## alpha-quartz silica (space group P3221), Ge-Al pair (Ge(Si)–Al(Si)), charge -1, C1 symmetry, local vibrational mode: the only one, mostly of atoms other than the defect's Al, in a phonon gap
RPBE at r2SCAN's lattice results
remark: its lab check passed, but had no case like this
harmonic wavenumber: 912 cm^-1

## amorphous multicomponent oxide with In, Ga and Zn cations in a mole ratio of 2:1:1, Zn atom (bonded to 5 O; 3.15 Å from the defect) at an O vacancy (charge +2; the missing O was bonded to 3 In and 1 Zn; nearest metals In at 2.1 Å, In at 2.4 Å, Zn at 2.5 Å, In at 2.8 Å and Zn at 3.1 Å)
LAK on r2SCAN geometries results
remark: such values missed their lab check; a learned potential made the glass; includes a lasting rearrangement of the glass; the sign means little, as η is near 1
⁶⁷Zn quadrupole coupling constant (C_Q): 23.3 MHz

## free pair of neutral beryllium and indium atoms, lowest electronic state obtained, classical binary collision, repulsive part of the potential only, indium on beryllium at rest, incident energy in the lab frame
scalar-relativistic r2SCAN results
remark: not checked against measurements
Sn(E = 1374 eV): 448 eV Å²
Sn(E = 4122 eV): 740 eV Å²
Sn(E = 13740 eV): 1070 eV Å²
Sn(E = 41221 eV): 1340 eV Å²

## bare, unpassivated (10-10) GaN, surface Ga atom (bonded to 3 N, and to Cl of the adsorbate; 0.2 Å below the adsorbate-free surface's top heavy atom) beside reacted SiMe3Cl (split into C2H6ClSi (on Ga and N) and CH3 (on Ga)), areal coverage of 1.01 per square nanometer
r2SCAN ΔSCF on r2SCAN+rVV10 geometries results
remark: its lab check passed, but had no case like this; its calibration, in a metal, may not carry over; other products may be lower
gallium 2p3/2 ionisation energy referred to the adsorbate-free surface's vacuum level after calibration against a single measured line: 1122.02 eV

## α-Al2O3 (space group R-3c), F on O's site next to Mg on Al's site, in its lowest form at each charge
DD-r2SCAN results
remark: the pair may not be bound; not checked against measurements
transition level (0/2-) above Ev: 9.35 eV
dε(0/-2)/dP, referenced to the VBM: 20 meV/GPa
pressure coefficient of the depth of the (0/-2) charge transition level below the conduction band edge: 31 meV/GPa

## an intermediate of the gas-phase oxidative addition RhCp(CO) + CH4 → RhH(CH3)Cp(CO), singlet, with both the old and the new bonds
PW6B95-D3(BJ)//ωB97X-D3(BJ) results
remark: not checked against measurements
298 K enthalpy referenced to the isolated reactants: -43.6 kJ mol⁻¹

## CCHCHC(O)CHC* dissociation into CHCHC* and CCHCO* on Rh(111)
optB88-vdW//rev-vdW-DF2 results
remark: the same calculation in rev-vdW-DF2 missed its lab check
activation energy from the adsorbed reactant: 0.84 eV

## CoAl (cobalt aluminide) (space group Pm-3m), Co randomly substituted for Al, 24% Al-site defects, equivalent to 11.8 in every 100 lattice sites, spins initialized ferromagnetically
PBEsol results
approximate Co share of the projected DOS at the Fermi level: 99 %
approximate Al share of the projected DOS at the Fermi level: 1 %

## HfZrO4 (space group Pc), vacancy of O, an ordered alloy, in its lowest form at each charge
HSE06 results
remark: its two charges lie on unlike sites or axes; not checked against measurements
double donor level (2+/+) above Ev: 3.73 eV
dε(+2/+1)/dP, referenced to the VBM: -13 meV/GPa
pressure coefficient of the depth of the (+2/+1) charge transition level below the conduction band edge: 24 meV/GPa

## free pair of neutral magnesium and sulfur atoms, lowest state identified, atoms colliding head-on, vs. initial relative kinetic energy
scalar-relativistic CCSD(T) results
remark: not checked against measurements
closest-approach distance at 1 eV: 1.680 angstrom
closest-approach distance at 3 eV: 1.590 angstrom
closest-approach distance at 10 eV: 1.402 angstrom
closest-approach distance at 30 eV: 1.138 angstrom
closest-approach distance at 100 eV: 0.824 angstrom
closest-approach distance at 300 eV: 0.601 angstrom

## a parallel bilayer of H-WTe2 on H-MoTe2 midway between AbA BcB and AbA CaC stacking, sites lettered from the bottom, anions in capitals, strained to a common lattice
rev-vdW-DF2 results
remark: not checked against measurements
electrostatic potential jump from the vacuum below to the vacuum above: 37.6 mV

## As2Se3 (arsenic triselenide) (space group C2/m), Sb replacing As (Sb(As)), Wyckoff letter i, multiplicity 4, bonded to 3 Se, mean bond length 2.47 Å
HSE06 results
remark: this method missed its lab check
only thermodynamically stable charge state: 0.00 e

## Ru (ruthenium) (space group P63/mmc), Ca_Ru at the (10-12) CTB
PBEsol on r2SCAN geometries results
remark: not checked against measurements; the reference site may not be converged
E_seg at the tighter in-plane site of the fault, negative for binding: 0.233 eV
E_seg at the most stable site near the fault, negative for binding: -1.331 eV

## SiF4(a) → SiF3(a) + F(a) on the Ir(111) facet
rev-vdW-DF2 results
Si–F distance in the transition state, breaking bond: 1.70 angstrom
imaginary frequency of the transition state (magnitude, rigid slab): 116 cm^-1
net charge on the adsorbate at the saddle point (Bader partitioning): -0.27 e
ΔE_ZPE‡ for the forward reaction: -0.03 eV

## β-silicon nitride (space group P63/m), Au replacing Si (Au(Si)), total magnetic moment 0 μB for q = -1 and 1 μB for q = -2, metastable configuration at q = -1
r2SCAN results
remark: a lower electronic state was found; such energies were too low in their lab check
vertical optical emission energy, conduction band to defect, charge -1 before capture: 2.70 eV
Franck-Condon photoionization energy for electron release from charge -2: 3.89 eV
vertical photoluminescence energy for hole capture at charge -2: 1.10 eV
vertical photoionization energy for hole emission from charge state -1: 2.29 eV

## (01-12) surface of InF3, reaction InCl* + F* + HCl(g) → InCl2* + HF(g) at a top In atom (originally bonded to 6 F), 1.17 nm² slab cell
ωB97M-V//r2SCAN+rVV10 results
remark: not checked against measurements; a state may be metastable
ligand-uptake reaction energy: 0.00 eV